Computed values

Calculations on Pt3Cd (P-6m2) with HSE06 yield an electronic DOS in a window of about ±0.2 eV centered on the Fermi energy of 0.800 states/eV per atom and an average v$_{F}$ of 5.018 10⁵ m/s.
With HSE06, we obtain for Zr$_{2}$MoPd (Fm$\bar{3}$m, No. 225) (remark: doubtful) an average v$_{F}$ of 4.362 10⁵ m/s.
With PBEsol, we obtain for LaCu$_{2}$GaGe (I4mm, No. 107) an elastic constant C$_{33}$ of 144.7 GPa, an elastic constant C$_{44}$ of 47.90 GPa, a ħω_p (directional average) of 5.368 eV, an ω$_{p}$ (basal plane) of 5.043 eV, a c-axis Drude plasma frequency of 5.963 eV and a direction-averaged resistivity scaling figure of merit (ρ$_{0λ}$) of 12.93 10⁻¹⁶ Ω m².
Calculations on 1T-HfS2 (P-3m1) (at 2 GPa) with rev-vdW-DF2 yield a cell volume per atom of 20.9 A^3/atom.
With HSE06, we obtain for AlBNP (Pmc2$_{1}$, No. 26) a calculated lowest direct bandgap of 1.924 eV.
With r²SCAN, we obtain for YGaSi$_{2}$O$_{7}$ (C2, No. 5) (remark: doubtful) a hole conductivity effective mass (directional harmonic mean) of 1.909 m_0.
With r²SCAN, we obtain for PtAu$_{5}$ (Cmmm, No. 65) an electronic DOS in a window of about ±0.2 eV centered on the Fermi energy of 0.289 states/eV per atom.
With HSE06, we obtain for Sr$_{2}$Au (Cmce, No. 64) (in the Ba$_{2}$Au lattice) an electronic DOS in a window of about ±0.2 eV centered on the Fermi energy of 0.730 states/eV per atom.
Calculations on AlGa$_{3}$P$_{2}$N$_{2}$ (I4/mmm, No. 139) with HSE06 yield a calculated energy band gap of 0.00 eV.
With PET-OMAD-S (machine-learned potential), we obtain for Sr$_{4}$Zn (I4/m, No. 87) (remark: without LO-TO splitting) a maximum zone-center phonon frequency (no LO-TO splitting) of 108 cm^-1.
Calculations on ZnO with r2SCANh yield a calculated energy band gap of 2.11 eV. Experiment gives ZnO (P63mc) a band gap of 3.4 eV (0 K).
Calculations on YFe$_{2}$GeSi (I4mm, No. 107) with HISS (remark: doubtful: it relaxed to a cell whose proportions differ from the given one's by over 8%) yield a cell volume per atom of 16.6 A^3/atom.
With MACE-MPA-0 (machine-learned potential), we obtain for Rb$_{3}$P (P6$_{3}$/mmc, No. 194) a Hill shear modulus of 6.40 GPa, a polycrystalline Young's modulus (Hill) of 16.61 GPa, an elastic constant C$_{11}$ of 27.82 GPa, an elastic constant C$_{12}$ of 15.51 GPa, an elastic constant C$_{13}$ of 4.96 GPa and an elastic constant C$_{33}$ of 21.39 GPa.
Calculations on InGa$_{5}$Sb$_{6}$ (P3m1, No. 156) (-3% (10$\bar{1}$0) biaxial strain) with HSE12s yield a calculated energy band gap of 0.19 eV.
With BLYP, we obtain for Ta$_{8}$Hg (I4/mmm, No. 139) an electronic DOS in a window of about ±0.2 eV centered on the Fermi energy of 0.881 states/eV per atom.
With r2SCAN-L, we obtain for Al5P2As3 (I-4m2) a hole conductivity effective mass (directional harmonic mean) of 0.344 m_0.
Calculations on ZrIr$_{2}$Ga (I4/mmm, No. 139) (in the TiIr$_{2}$Ga lattice) with r²SCAN yield a mean NN distance of 2.668 Å and an average distance from the Zr site to its 12 nearest neighbors of 2.740 Å.
With r²SCAN, we obtain for Hf$_{2}$SnGeO$_{8}$ (C222, No. 21) a static dielectric constant of 10.6.
With PBEsol, we obtain for TaSi2 (P4/nmm) an enthalpy of formation of -0.44 eV per atom. In experiments on TaSi2 (P6222), the formation enthalpy is -117 kJ/mol (298 K).
Calculations on TiRuIr6 (P4/mmm) with AM05 yield an electronic DOS in a window of about ±0.2 eV centered on the Fermi energy of 0.819 states/eV per atom.
With DD-RSH-CAM+SOC, we obtain for PbTl2Se2O8 (R-3m) a calculated energy band gap of 5.93 eV.
Calculations on Pb$_{3}$SnS$_{2}$Se$_{2}$ (Cmmm, No. 65) (under 2 GPa) with PET-MAD-S 1.6 (machine-learned potential) yield a cell volume per atom of 26.7 A^3/atom.
With PBEsol+D3, we obtain for SrAuO$_{2}$ (C2/m, No. 12) an enthalpy of formation of -1.73 eV per atom.
Calculations on Na$_{2}$LiRhCl$_{6}$ (R3, No. 146) with PBEsol+DMFT yield a largest lasting magnetic moment of any d shell in the paramagnetic regime of 0.011 μB and a max. instantaneous d moment of 1.082 μB.